Computed values

[HSE06 on r²SCAN+rVV10 geometries] wurtzite-structure Al0.83Sc0.17N with 8.33% of its cation sites occupied by La, fully relaxed, single Al36Sc8La4N48 SQS (remark: this method missed its lab check): theoretical bandgap energy (counting any defect levels) = 3.73 eV
[DFT (PBEsol)] B3-type Al0.75Sc0.25N with Ga at 25% cation-site occupancy, fully relaxed, single Al24Sc12Ga12N48 SQS (remark: the same calculation in HSE06 missed its lab check): theoretical bandgap energy (counting any defect levels) = 2.95 eV
[DFT (r2SCAN)] monoclinic (P21/c) HfO2 with La on 6.25% of the cation sites and Ta on 6.25% of the cation sites, clamped to the polar phase's (001) plane at 0% biaxial strain, in its own lowest orientation, one quasi-random Hf28La2Ta2O64 cell (remark: not checked against measurements): theoretical bandgap energy (counting any defect levels) = 4.11 eV
[r²SCAN+rVV10] (Al, F) co-doped rutile TiO2 with 1 Al replacing Ti and 1 F replacing O in 8 formula units, (110) film strained to lattice-match MoO2, minimum-energy configuration among those sampled, P1 space group (remark: not checked against measurements): theoretical bandgap energy = 2.70 eV
[HSE06 on r²SCAN+rVV10 geometries] polar orthorhombic (Pca21) Hf0.5Zr0.5O2 with Sc on 6.25% of the cation sites and compensating vacancies on 1.56% of the O sites, (001) film at +2% biaxial strain, one quasi-random Hf15Zr15Sc2O63 cell, lowest unconstrained path found for polarization reversal in 32 formula units: theoretical bandgap energy (at the transition state) = 5.17 eV
[HSE06 on r²SCAN+rVV10 geometries] La-doped polar orthorhombic Hf0.5Zr0.5O2 (Pca2₁) with La on 6.25% of cation sites and charge-compensating vacancies on 1.56% of O sites, (001)-oriented film at 0% biaxial strain, single Hf15Zr15La2O63 special quasirandom structure (remark: not checked against measurements): theoretical bandgap energy (counting any defect levels) = 5.00 eV
[HSE06 on r²SCAN+rVV10 geometries] B-doped polar orthorhombic HfO2 (Pca2₁) with B on 6.25% of cation sites and charge-compensating vacancies on 1.56% of O sites, at zero stress, one Hf30B2O63 SQS realization, spatially uniform switching, roles of polar and spacer layers exchanged (remark: the band's highest image may be no saddle; another path to the same state is lower): theoretical bandgap energy (at the transition state) = 5.84 eV
[HSE06 on r²SCAN+rVV10 geometries] 4-layer stack of H-MoTe2 in AbA BcB CbC AcA stacking, stacking sequence read from the bottom up, capital letters denote anions (remark: not checked against measurements): theoretical bandgap energy = 1.34 eV
[r²SCAN+rVV10] TiO2 in the rutile structure with Y on 2 of the Ti sites and 1 O site left vacant in 8 formula units, (101) film strained to lattice-match RuO2, minimum-energy configuration among those sampled, P1 space group (remark: not checked against measurements; the rutile cell is partly reconstructed): theoretical bandgap energy = 3.00 eV
[DFT (PBEsol)] Ge-doped Pbcn Hf0.5Zr0.5O2 (3.12 cat.% Ge), fully relaxed, single Zr16Hf15GeO64 SQS (remark: not checked against measurements): theoretical bandgap energy (counting any defect levels) = 4.00 eV
[DFT-LDA] wurtzite-structure AlN with 41.7% of its cation sites occupied by Y, fully relaxed, single Al28Y20N48 SQS (remark: the same calculation in HSE06 missed its lab check): theoretical bandgap energy (counting any defect levels) = 2.51 eV
[HSE06 on r²SCAN+rVV10 geometries] Ca-doped, O-deficient tetragonal ZrO2 (P42/nmc) with Ca on 3.12% of cation sites and compensating vacancies on 1.56% of O sites, in-plane lattice fixed to the polar phase's (111) plane at -3% biaxial strain, most stable orientation of this phase, one Zr31CaO63 special quasirandom structure (remark: not checked against measurements; the tetragonal cell is distorted, and is tetragonal only on average): theoretical bandgap energy (counting any defect levels) = 5.53 eV
[HSE06 on r²SCAN+rVV10 geometries] polar orthorhombic (Pca21) HfO2 with Gd on 6.25% of the cation sites and compensating vacancies on 1.56% of the O sites, (111) film at +3% biaxial strain, one quasi-random Hf30Gd2O63 cell (remark: not checked against measurements; 4f levels left out): theoretical bandgap energy (counting any defect levels) = 5.06 eV
[HSE06 on r²SCAN+rVV10 geometries] anatase TiO2 with 1 Sn for Ti in 8 formula units, (001) film at -2% biaxial strain, space group P-42m (remark: not checked against measurements; its symmetry isn't settled): theoretical bandgap energy = 3.99 eV
[DFT (PBEsol)] P42/nmc tetragonal Hf0.5Zr0.5O2 containing 6.25% germanium on the metal sites, in-plane lattice fixed to the polar phase's (111) plane at +3% biaxial strain, most stable orientation of this phase, one Hf15Zr15Ge2O64 special quasirandom structure (remark: not checked against measurements; the tetragonal cell is distorted, and is tetragonal only on average): theoretical bandgap energy (counting any defect levels) = 4.11 eV
[HSE06 on r²SCAN+rVV10 geometries] AbbA BccB stacking configuration of a parallel InSe bilayer, εxx = εyy = -2%, atomic planes listed from the bottom, A/B/C for anions and a/b/c for cations (remark: not checked against measurements): theoretical bandgap energy = 2.25 eV
[HSE06 on r²SCAN+rVV10 geometries] Ca-doped polar orthorhombic HfO2 (Pca2₁) with Ca on 3.12% of cation sites and charge-compensating vacancies on 1.56% of O sites, in-plane lattice fixed to the polar phase's (001) plane at 0% biaxial strain, most stable orientation of this phase, one Hf31CaO63 special quasirandom structure (remark: not checked against measurements): theoretical bandgap energy (counting any defect levels) = 5.21 eV
[hybrid DFT (HSE06)] Si-doped m-HfO2 (P21/c), 12.5 cat% Si, fully relaxed, single Hf28Si4O64 SQS (remark: not checked against measurements; the monoclinic phase is strongly distorted): theoretical bandgap energy (counting any defect levels) = 5.90 eV
[HSE06 on r²SCAN+rVV10 geometries] wurtzite Ga0.75Sc0.25N with Y on 2.08% of the cation sites, stress-free, one quasi-random Ga35Sc12YN48 cell (remark: this method missed its lab check): theoretical bandgap energy (counting any defect levels) = 3.62 eV
[HSE06 on r²SCAN+rVV10 geometries] baddeleyite-type TiO2 with 6 Hf for Ti in 8 formula units, one special quasirandom structure, stress-free, space group P1 (remark: not checked against measurements; the baddeleyite-type cell's phonons weren't tested): theoretical bandgap energy = 4.46 eV
[DD-PBE0 on r²SCAN+rVV10 geometries] Sn-alloyed SrTiO3 perovskite with 7 Sn on the Ti sublattice per 8 formula units, single stress-free SQS cell, P-1 (remark: not checked against measurements): theoretical bandgap energy = 4.58 eV
[r²SCAN+rVV10] hexagonal wurtzite AlN with 4.17% anion-site As doping, fully relaxed Al48N46As2 supercell (remark: the same calculation in HSE06 missed its lab check): theoretical bandgap energy (counting any defect levels) = 3.79 eV
[HSE06 on r²SCAN+rVV10 geometries] B-doped polar orthorhombic HfO2 (Pca2₁) with B on 12.5% of cation sites and charge-compensating vacancies on 3.12% of O sites, 0 GPa, one Hf28B4O62 quasirandom supercell, spatially uniform +P to −P switching, cross-plane oxygen motion through Pbcm: theoretical bandgap energy (at the transition state) = 5.23 eV
[HSE06 on r²SCAN+rVV10 geometries] Nb,N-codoped polar orthorhombic Hf0.5Zr0.5O2 (Pca2₁) with Nb on 12.5% of cation sites and N on 6.25% of anion sites, 0 GPa, one Hf14Zr14Nb4O60N4 quasirandom supercell, spatially uniform +P to −P switching, cross-plane oxygen motion through Pbcm: theoretical bandgap energy (at the transition state) = 3.97 eV